DFT results

rev-vdW-DF2 run on unmodified cobalt (0001), ordered monolayer of the phosphonic acid C2H7O3P (R-PO(OH)2 → RPO3H* + ½ H2, R = ethyl), molecular coverage 4.76 nm⁻², 1 per periodic cell (remark: not checked against measurements; uncertain by about 0.2 μB) finished: change in the ferromagnetic slab's spin moment on coating = 0.0 μB per molecule